DFT results

Task: estimate the DFT (r2SCAN) result for the C_i-N_i defect pair in Co [Fm-3m, #225] (108-atom host supercell).
Answer: C–N separation in the most stable configuration found 3.70 angstrom